Computed values

| Formula | Space group | Theory | Volume [Å³/atom] |
|---|---|---|---|
| Ca2AgGaTe4 | No. 121 | r²SCAN | 37.3 |